First-principles data

PbBe3O4 [P-62c], (10-10) surface by r²SCAN -> ionisation energy 4.7 eV
AlTiO3 [R-3], (0001) surface by r²SCAN -> ionisation energy 3.3 eV
(010) BiOsSe surface [P21/c] by r²SCAN -> ionisation energy 4.6 eV
(210) HgMg4S5 surface [I-4] by r²SCAN -> ionisation energy 6.4 eV
(0001) Ba8O24Ta4Ti3 surface [P-3m1] by r²SCAN -> ionisation energy 4.8 eV
(0001) InO8Pa3 surface [R-3m] by r²SCAN+rVV10 -> ionisation energy 5.7 eV
(010) BeCu2SiTe4 surface [Pmn21] by r²SCAN+rVV10 -> ionisation energy 4.5 eV
La2O2Te [I4/mmm], (103) surface by r²SCAN+rVV10 -> ionisation energy 3.7 eV
(0001) LiNaSc2Te4 surface [R-3m] by r²SCAN+rVV10 -> ionisation energy 3.9 eV
(010) Al2HgO6Si surface [P21/c] by r²SCAN -> ionisation energy 7.1 eV
(010) Ca2HfMgO8Sc2 surface [P21/c] by r²SCAN -> ionisation energy 5.8 eV
(10-1) O4PtZn2 surface [P2/c] by r²SCAN -> ionisation energy 4.6 eV
(01-11) Al2BaC2 surface [P-3m1] by r²SCAN -> ionisation energy 2.0 eV
(001) BFHO4V surface [P-1] by r²SCAN+U+rVV10 -> ionisation energy 7.8 eV
Sr2CuO2Cl [R-3m], (0001) surface by r²SCAN -> ionisation energy 5.6 eV
(100) Br4CdPb surface [P2/c] by r²SCAN+rVV10 -> ionisation energy 7.1 eV